Calculated properties

1. interstitial O at the asymmetric 61.9° grain boundary (1 -5 5)/(-7 -1 1) (Σ17) in bcc Mo, site ranked 57 of 60 from the most stable by a learned potential, 0.71 solute atoms per nm²: RPBE (remark: not checked against measurements) segregation energy E_seg, referenced to the lowest-energy site in bulk Mo (negative means segregation is favorable) -0.45 eV